At the r2SCAN level, Sr2MgGa3 (Cm, #8) shows an average distance from the Ga site to its 10 nearest neighbors of 3.173 Å.